| Formula | Symmetry | System | Theory | Remark | Result |
|---|---|---|---|---|---|
| LaNiRuGe2 | I-4m2 | neutral La-on-Ru antisite, 25-atom cell | optB86b-vdW | - | DOS near EF (about ±0.4 eV) 0.569 states/eV per atom |
| BaSrIn2P2 (barium strontium indium phosphide) | Imma | - | optB88-vdW | - | DOS near EF (about ±0.4 eV) 0.308 states/eV per atom |
| Ni6SiGe | Fm-3m | - | PBEsol | - | DOS near EF (about ±0.4 eV) 0.658 states/eV per atom; isotropic shear modulus μ (Hill approximation) 107.7 GPa; Young's modulus (Voigt–Reuss–Hill average) 279.1 GPa; highest Gamma-point phonon wavenumber of the calculated cell 332.1 cm⁻¹; E_mix (ref. Ni3Si and Ni3Ge, both Pm-3m) 5.483 meV per atom; Poisson's ratio νH in the Hill approximation 0.296 |
| intermetallic Pt7Sn | Fm-3m | - | vdW-DF2 | - | DOS near EF (about ±0.4 eV) 1.170 states/eV per atom |
| 1T-HfTe2 | P-3m1 | calcium atom occupying a hafnium lattice site (CaHf), on 1 of 9 sublattice sites | r²SCAN | - | DOS near EF (about ±0.4 eV) 0.259 states/eV per atom |
| Y6Ge2BiTe3 | C2/m | neutral bismuth on the tellurium site (BiTe) (site 1 of 2), cell size N_atoms = 36 | r²SCAN | - | DOS near EF (about ±0.4 eV) 0.187 states/eV per atom |
| NbTi2Si2C5 | P3m1 | - | vdW-DF2 | - | DOS near EF (about ±0.4 eV) 0.332 states/eV per atom |
| intermetallic Ta3Mo4Cr | P4/mmm | cobalt atom occupying a chromium lattice site (CoCr), on 1 of 4 sublattice sites | r²SCAN | - | DOS near EF (about ±0.4 eV) 0.571 states/eV per atom; spin polarization ratio near the Fermi energy 4.30 %; total spin magnetic moment of the cell 1.986 μ_B; maximum atom-resolved spin moment 1.795 μ_B |
| Y2PtSi (yttrium platinum silicide) | Amm2 | neutral vacant platinum site (VPt), cell size N_atoms = 24 | AM05 | - | DOS near EF (about ±0.4 eV) 0.641 states/eV per atom |
| χ-WCo3 | - | - | SOGGA11 | - | DOS near EF (about ±0.4 eV) 0.886 states/eV per atom; spin polarization ratio near the Fermi energy -2.06 %; maximum atom-resolved spin moment 0.157 μ_B |
| MnFeNi6 | P4/mmm | neutral Ni vacancy (next to 4 Mn and 8 Ni), 32-atom cell | optPBE-vdW | - | DOS near EF (about ±0.4 eV) 0.898 states/eV per atom; spin polarization ratio near the Fermi energy -17.43 %; total spin magnetic moment of the cell 38.07 μ_B; maximum atom-resolved spin moment 3.335 μ_B |
| SrRh6As4 (strontium rhodium arsenide) | P-6m2 | neutral arsenic on the rhodium site (AsRh) (12-fold site), cell size N_atoms = 33 | PBEsol | - | DOS near EF (about ±0.4 eV) 0.477 states/eV per atom |
| YAgCu | I4mm | - | mBEEF | - | DOS near EF (about ±0.4 eV) 0.382 states/eV per atom |
| U2Ni12P7 | P-6 | - | HSE06 | - | DOS near EF (about ±0.4 eV) 0.397 states/eV per atom; spin polarization ratio near the Fermi energy -0.79 %; maximum atom-resolved spin moment 2.003 μ_B |
| BaSr2RhO5 (barium strontium rhodium oxide) | Immm | - | PBEsol | - | DOS near EF (about ±0.4 eV) 0.421 states/eV per atom; spin polarization ratio near the Fermi energy -2.51 %; maximum atom-resolved spin moment 0.084 μ_B |
| intermetallic YCoGa | P31m | mercury atom occupying a gallium lattice site (HgGa), on 1 of 9 sublattice sites | LDA | doubtful: the cells may differ in a second way, such as a distortion that only some of them made, so their differences needn't come from the stated change | DOS near EF (about ±0.4 eV) 0.852 states/eV per atom |
| intermetallic Sr2Ag3ZnAl4 | P-4m2 | lead atom occupying an aluminum lattice site (PbAl) (site 1 of 3), Pb doping level: 6.25% | PBEsol | - | DOS near EF (about ±0.4 eV) 0.477 states/eV per atom |
| TiMoSeTe3 | P3m1 | - | r2SCAN+rVV10 | - | DOS near EF (about ±0.4 eV) 0.338 states/eV per atom |
| CaAuZn2Ga | Fmm2 | - | r2SCAN+SOC | - | DOS near EF (about ±0.4 eV) 0.425 states/eV per atom |
| HfTaS2Te2 | P3m1 | arsenic atom occupying a sulfur lattice site (AsS) (next to 3 Ta), on 1 of 8 sublattice sites | r2SCAN+rVV10 | - | DOS near EF (about ±0.4 eV) 0.419 states/eV per atom |
| V6GeAs | Pm-3 | - | r²SCAN | - | DOS near EF (about ±0.4 eV) 1.012 states/eV per atom; E_mix (ref. V3Ge and V3As, both Pm-3n) -5.533 meV per atom |
| Y8CTe3S3 | R-3m | neutral Te-on-Y antisite (5-fold site), 30-atom cell | PBEsol | - | DOS near EF (about ±0.4 eV) 0.432 states/eV per atom |
| intermetallic Mn2CoIn | F-43m | - | PBEsol | doubtful | DOS near EF (about ±0.4 eV) 0.735 states/eV per atom; spin polarization ratio near the Fermi energy 19.17 %; maximum atom-resolved spin moment 3.101 μ_B |
| intermetallic Sr2Au5Al5 | Pmmm | - | HSEsol | - | DOS near EF (about ±0.4 eV) 0.315 states/eV per atom |
| Ru2Al3 | I4/mmm | - | HSEsol | - | DOS near EF (about ±0.4 eV) 0.194 states/eV per atom |
| Ga6N3P2As | Pm | cadmium atom occupying a gallium lattice site (CdGa) (site 4 of 6), on 1 of 12 sublattice sites | mBEEF | - | DOS near EF (about ±0.4 eV) 0.079 states/eV per atom |
| MgCd3Ir4Rh4Al4 | P-43m | - | LAK | doubtful | DOS near EF (about ±0.4 eV) 0.306 states/eV per atom |
| VPt12Pd3 | P4/mmm | - | LDA | - | DOS near EF (about ±0.4 eV) 1.333 states/eV per atom |
| KRuTeO6 | P312 | neutral K interstitial, 27-atom cell | PBEsol | not the ground state | DOS near EF (about ±0.4 eV) 0.251 states/eV per atom; spin polarization ratio near the Fermi energy -9.50 %; total spin magnetic moment of the cell 7.999 μ_B; maximum atom-resolved spin moment 1.495 μ_B |
| La5B2N4O2 | P-1 | sulfur atom occupying an oxygen lattice site (SO), on 1 of 4 sublattice sites | HSE06 | - | DOS near EF (about ±0.4 eV) 0.194 states/eV per atom |
| intermetallic Zr3PdZn8 | Cm | - | PBEsol | - | DOS near EF (about ±0.4 eV) 0.599 states/eV per atom |
| intermetallic TaW4 | I4/m | neutral vacant tungsten site (VW), cell size N_atoms = 25 | r2SCAN+SOC | - | DOS near EF (about ±0.4 eV) 0.482 states/eV per atom |